First-principles data

compound & space group & case & theory & mean nearest-neighbour distance [Å] & shortest center-to-vertex distance in the V coordination polyhedron [Å] & distance from V to its farthest first-shell neighbor [Å] \\
\hline
HfV$_{2}$Rh$_{9}$ & P$\bar{3}$m1 & (0001) plane strained biaxially by +1.6%, remaining dimensions unchanged & r²SCAN & 2.676 & 2.671 & 2.749 \\